{"formula": "Sc₃Mg₃In₂", "sg": "P4/mmm, No. 123", "xc": "r²SCAN", "remark": "the magnetic order is undecided", "maximum atomic magnetic moment μ_max [μB]": 0.38, "net magnetization [T]": 0.05, "magnitude of the spin polarization at the Fermi level [%]": 13, "energy change from FM to the most stable non-FM ordering [meV per magnetic atom]": -3}
{"formula": "Cd3ZnS4", "sg": "P-43m", "xc": "G₀W₀@r2SCAN", "computed G₀W₀ quasiparticle band gap [eV]": 2.60}
{"formula": "Cd₂FeSbO₆", "sg": "R3, No. 146", "xc": "r2SCAN+U", "cell volume per atom [Å3/atom]": 12}
{"formula": "CdZn₂S₃", "sg": "Cc, No. 9", "case": "(010) face", "xc": "r2SCAN+rVV10", "E_vac − E_CBM (semilocal DFT) [eV]": 4.08, "VBM depth below vacuum (semi-local functional) [eV]": 6.25}